ScTi2InC (space group #123) by rev-vdW-DF2 -> D(E) averaged from about 0.2 eV below to about 0.2 eV above EF 0.689 states/eV per atom
WS (space group #109) by WC -> D(E) averaged from about 0.2 eV below to about 0.2 eV above EF 0.686 states/eV per atom, average band velocity magnitude at EF 4.334 10⁵ m/s
τ-MnAl by HSE06 -> D(E) averaged from about 0.2 eV below to about 0.2 eV above EF 0.337 states/eV per atom, degree of spin polarisation around EF -43.59 %, largest atomic spin magnetic moment 3.929 μ_B [experiment: MnAl (τ, P4/mmm): ordered moment = 1.94 μB (for Mn)]
TiTaNbRh (space group #216) by rSCAN -> D(E) averaged from about 0.2 eV below to about 0.2 eV above EF 0.922 states/eV per atom
Ti3Co (space group #71), [100]–[001] shear strain: +3% by HSE06 -> D(E) averaged from about 0.2 eV below to about 0.2 eV above EF 0.772 states/eV per atom, average band velocity magnitude at EF 3.341 10⁵ m/s, strain-induced change in total energy 3.044 meV atom⁻¹, τ_shear 2.177 GPa
Hg2Ga2S3Te (space group P3m1), at 1 GPa by optB88-vdW -> D(E) averaged from about 0.2 eV below to about 0.2 eV above EF 0.541 states/eV per atom
Ba2AgAu4Sb3 (space group #115) by LDA -> D(E) averaged from about 0.2 eV below to about 0.2 eV above EF 0.288 states/eV per atom
KNaIn2Si2 (space group P4mm) by optB86b-vdW -> D(E) averaged from about 0.2 eV below to about 0.2 eV above EF 0.190 states/eV per atom